First-principles data

Cu3P2O8 (P2_1/c, #14)
functional: r2SCAN+U
3d-projected electron count per Cu site in the occupied bands: 9.2
occupied Cu 3d band center relative to the valence band maximum: -3.21 eV
3p-projected electron count per P site in the occupied bands: 1.1
occupied P 3p band center relative to the valence band maximum: -5.37 eV
2p-projected electron count per O site in the occupied bands: 5.1
occupied O 2p band center relative to the valence band maximum: -3.21 eV

Pd2SrAs2 (I4/mmm, #139)
functional: DFT-r2SCAN
4d-projected electron count per Pd site in the occupied bands: 9.3
band center ε_4d − E_F of occupied Pd states: -3.21 eV
4s-projected electron count per As site in the occupied bands: 1.7
band center ε_4s − E_F of occupied As states: -11.55 eV
4p-projected electron count per As site in the occupied bands: 3.8
band center ε_4p − E_F of occupied As states: -3.85 eV

Cd3Ca2O5 (C2/m, #12)
functional: DFT-r2SCAN
4d-projected electron count per Cd site in the occupied bands: 10
occupied Cd 4d band center relative to the valence band maximum: -6.72 eV
2p-projected electron count per O site in the occupied bands: 5.3
occupied O 2p band center relative to the valence band maximum: -1.81 eV

Sr2Pd6AuSb (C2/m)
functional: DFT-r2SCAN
4d-projected electron count per Pd site in the occupied bands: 9.5
band center ε_4d − E_F of occupied Pd states: -2.57 eV
5d-projected electron count per Au site in the occupied bands: 9.7
band center ε_5d − E_F of occupied Au states: -4.32 eV
5s-projected electron count per Sb site in the occupied bands: 1.6
band center ε_5s − E_F of occupied Sb states: -10.21 eV

Rb2NaNiBr6 (R-3m)
functional: r2SCAN+U+rVV10
4p-projected electron count per Rb site in the occupied bands: 6.0
band center ε_4p − E_F of occupied Rb states: -9.33 eV
3d-projected electron count per Ni site in the occupied bands: 8.3
band center ε_3d − E_F of occupied Ni states: -3.40 eV
4p-projected electron count per Br site in the occupied bands: 5.6
band center ε_4p − E_F of occupied Br states: -1.39 eV

Tl2TeO3 (P2_1/c, #14)
functional: r2SCAN+rVV10
6s-projected electron count per Tl site in the occupied bands: 1.7
occupied Tl 6s band center relative to the valence band maximum: -3.24 eV
6p-projected electron count per Tl site in the occupied bands: 0.8
occupied Tl 6p band center relative to the valence band maximum: -2.99 eV
5s-projected electron count per Te site in the occupied bands: 1.3
occupied Te 5s band center relative to the valence band maximum: -8.55 eV

C13H10F2N2O3 (P-1, #2)
functional: r2SCAN+rVV10
2p-projected electron count per N site in the occupied bands: 3.9
occupied N 2p band center relative to the valence band maximum: -4.34 eV
2p-projected electron count per F site in the occupied bands: 5.3
occupied F 2p band center relative to the valence band maximum: -5.35 eV

AlC3NH8Cl2 (P-1, #2)
functional: r2SCAN+rVV10
2p-projected electron count per N site in the occupied bands: 4.0
occupied N 2p band center relative to the valence band maximum: -3.43 eV
1s-projected electron count per H site in the occupied bands: 0.7
occupied H 1s band center relative to the valence band maximum: -4.17 eV
3p-projected electron count per Al site in the occupied bands: 0.8
occupied Al 3p band center relative to the valence band maximum: -2.64 eV

ordered Cu4Se1.5S1.5 (R-3m, #166)
functional: DFT-r2SCAN
3d-projected electron count per Cu site in the occupied bands: 9.7
band center ε_3d − E_F of occupied Cu states: -2.31 eV
4p-projected electron count per Se site in the occupied bands: 4.8
band center ε_4p − E_F of occupied Se states: -3.89 eV
3p-projected electron count per S site in the occupied bands: 5.0
band center ε_3p − E_F of occupied S states: -3.96 eV

Sn2Cu2Sc (I4/mmm, #139)
functional: DFT-r2SCAN
5p-projected electron count per Sn site in the occupied bands: 3.3
band center ε_5p − E_F of occupied Sn states: -3.43 eV

CuPt6Pd (P4/mmm, #123)
functional: DFT-r2SCAN
4d-projected electron count per Pd site in the occupied bands: 9.3
band center ε_4d − E_F of occupied Pd states: -2.76 eV
5d-projected electron count per Pt site in the occupied bands: 8.9
band center ε_5d − E_F of occupied Pt states: -3.37 eV
3d-projected electron count per Cu site in the occupied bands: 9.7
band center ε_3d − E_F of occupied Cu states: -2.20 eV

Au4SiBi (Cmcm, #63)
functional: DFT-r2SCAN
6p-projected electron count per Bi site in the occupied bands: 3.1
band center ε_6p − E_F of occupied Bi states: -3.36 eV

ZrNi4In (F-43m)
functional: DFT-r2SCAN
4d-projected electron count per Zr site in the occupied bands: 3.2
band center ε_4d − E_F of occupied Zr states: -2.95 eV
3d-projected electron count per Ni site in the occupied bands: 8.8
band center ε_3d − E_F of occupied Ni states: -2.10 eV
5s-projected electron count per In site in the occupied bands: 1.2
band center ε_5s − E_F of occupied In states: -7.02 eV

Bi3Pd12Sc (P4/mmm, #123)
functional: DFT-r2SCAN
6p-projected electron count per Bi site in the occupied bands: 3.0
band center ε_6p − E_F of occupied Bi states: -4.75 eV

Ga2CoSm (Cmmm, #65)
functional: DFT-r2SCAN
5d-projected electron count per Sm site in the occupied bands: 2.1
band center ε_5d − E_F of occupied Sm states: -2.16 eV
3d-projected electron count per Co site in the occupied bands: 7.9
band center ε_3d − E_F of occupied Co states: -1.85 eV
4s-projected electron count per Ga site in the occupied bands: 1.1
band center ε_4s − E_F of occupied Ga states: -6.57 eV

LiAcPt2Si2 (P-3m1)
functional: DFT-r2SCAN
3p-projected electron count per Si site in the occupied bands: 2.9
band center ε_3p − E_F of occupied Si states: -3.76 eV